DFT results

CaBaGeS4 [P2_1/m], -2% strain applied along the [100] axis / evGW0@PBEsol / calculated E$_{gap}$ 4.17 eV
Zr$_3$N (zirconium nitride) [P6$_3$22, no. 182], on the lattice of Zr3O / HSE06 / calculated E$_{gap}$ 0.00 eV
Hf$_2$SnSSe$_5$ [P3m1, no. 156], -1% biaxial strain in the (0001) plane / HSE06+D3 / calculated E$_{gap}$ 1.00 eV
S$_2$I [C2/m, no. 12] / HSEsol / calculated E$_{gap}$ 1.39 eV
EuSrTi$_2$O$_6$ (europium strontium titanium oxide) [I$\bar{4}$2m, no. 121], +1.5% biaxial strain in the (001) plane / PBEsol / calculated E$_{gap}$ 0.00 eV
ordered AuAlS$_{1.5}$Te$_{0.5}$ [C2, no. 5] / N12-SX / calculated E$_{gap}$ 2.37 eV
S [Cmme, no. 67] / r2SCAN+D3(BJ) / calculated E$_{gap}$ 1.17 eV; vs experiment: S (Fddd): band gap 2.6 eV (300 K)
WTi2CN2 [I4mm], 8 GPa / HSE06 / calculated E$_{gap}$ 0.00 eV
intermetallic Pt$_4$Ni$_5$ [I4/mmm, no. 139], +1.6% biaxial strain in the (001) plane / r²SCAN / calculated E$_{gap}$ 0.00 eV
intermetallic MoPd$_4$Ni$_3$ [I4/mmm, no. 139], at 6 GPa / PBEsol / calculated E$_{gap}$ 0.00 eV
NiRhTe (nickel rhodium telluride) [F$\bar{4}$3m, no. 216] / HSE06 / calculated E$_{gap}$ 0.00 eV
K$_2$BaIrO$_4$ (potassium barium iridium oxide) [I$\bar{4}$m2, no. 119], +2% biaxial strain in the (001) plane / M06-SX / calculated E$_{gap}$ 3.02 eV
stannite-type Cu2ZnGeS4, +3% strain applied along the [001] axis / HSE06 / calculated E$_{gap}$ 1.78 eV; vs experiment: unstrained Cu2ZnGeS4 (stannite, I-42m): band gap 2.25 eV (300 K, direct)
1T-PdSe2 [P-3m1], -2.4% uniaxial strain along [0001] / HSE06 / calculated E$_{gap}$ 0.00 eV; vs experiment: unstrained PdSe2 (distorted pyrite-type orthorhombic, Pbca): band gap 0.4 eV
Zr5Se8Te2 [P3m1], -1% biaxial strain in the (0001) plane / optB88-vdW / calculated E$_{gap}$ 0.00 eV
C3H5N9 [P-1], -3% biaxial strain in the (001) plane / LDA / calculated E$_{gap}$ 3.26 eV
Sc$_2$Rh$_4$Au$_2$B (scandium rhodium gold boride) [I4/mmm, no. 139] / PBEsol / calculated E$_{gap}$ 0.00 eV
InI (indium iodide) [Fm$\bar{3}$m, no. 225] / HSE06 / calculated E$_{gap}$ 1.84 eV
PdO$_2$F$_5$ [P1, no. 1], +2.4% uniaxial strain along [001], other dimensions held / LDA / calculated E$_{gap}$ 0.00 eV
CsZn4P2As [P4/mmm] / r²SCAN / calculated E$_{gap}$ 0.46 eV
intermetallic BaLa$_2$Ir [R$\bar{3}$m, no. 166], -0.5% biaxial strain in the (0001) plane / PBEsol / calculated E$_{gap}$ 0.00 eV
AuCu$_2$GaS$_4$ (gold copper gallium sulfide) [C2, no. 5] / HSE06 / calculated E$_{gap}$ 0.00 eV
ordered LiTaSe$_{0.5}$S$_{1.5}$ [P3m1, no. 156] / HSE06 / calculated E$_{gap}$ 1.12 eV
RhPS [Pmn2$_1$, no. 31] / revTPSS / calculated E$_{gap}$ 0.53 eV